GaZr2C (R3m) by r²SCAN -> C11 274 GPa, C12 73.4 GPa, C13 64.8 GPa, C33 241 GPa, C44 74.8 GPa, C14 -0.4 GPa
KRbGeSeS2 (C2/m) by r2SCAN+rVV10 -> C44 3.0 GPa, C55 15.9 GPa, C66 5.2 GPa, C15 7.9 GPa, C25 0.2 GPa, C35 -3.5 GPa
C12H12Br2CdN2 (C2/c) by r2SCAN+rVV10 -> C44 7.8 GPa, C55 13.1 GPa, C66 7.4 GPa, C15 6.4 GPa, C25 0.5 GPa, C35 4.8 GPa
CaH4P2O4 (C2/c) by r2SCAN+rVV10 -> C44 11.8 GPa, C55 11.4 GPa, C66 6.5 GPa, C15 4.1 GPa, C25 0.5 GPa, C35 0.7 GPa
Zn4Sr3 (Immm) by r²SCAN -> C44 13.5 GPa, C55 9.3 GPa, C66 17.8 GPa
SnScCuS3 (Cmc21) by r²SCAN -> C44 20.1 GPa, C55 23.2 GPa, C66 44.9 GPa
TiMn2Se4 (Cm) by r²SCAN -> C44 28.1 GPa, C55 28.6 GPa, C66 22.0 GPa, C15 1.3 GPa, C25 -0.6 GPa, C35 -2.5 GPa
Ga4Mg7 (P-6m2) by r²SCAN -> C11 108 GPa, C12 26.2 GPa, C13 31.7 GPa, C33 74.6 GPa, C44 26.9 GPa
MnNbVO6 (Cm) by r2SCAN+U -> C46 -2.0 GPa
Co5MnSc2B2 (P4/mbm) by r²SCAN -> C11 313 GPa, C12 106 GPa, C13 103 GPa, C33 308 GPa, C44 130 GPa, C66 117 GPa
ZnAu4Ba2Ge3 (P-4m2) by r²SCAN -> C11 120 GPa, C12 35.9 GPa, C13 60.8 GPa, C33 102 GPa, C44 35.5 GPa, C66 17.0 GPa
W3CrB3 (Cmcm) by r²SCAN -> C11 586 GPa, C12 242 GPa, C13 222 GPa, C22 523 GPa, C23 282 GPa, C33 542 GPa
Sn2InPt2RuY3 (Amm2) by r²SCAN -> C44 47.9 GPa, C55 56.9 GPa, C66 56.2 GPa
ScMg3 (Fm-3m) by r²SCAN -> C11 64.6 GPa, C12 36.9 GPa, C44 53.9 GPa
Na2BeSiO4 (P21/c) by r²SCAN -> C46 9.6 GPa
Pd2Ni2Zr3Sb4 (Pm) by r²SCAN -> C11 146 GPa, C12 86.4 GPa, C13 79.2 GPa, C22 152 GPa, C23 98.4 GPa, C33 206 GPa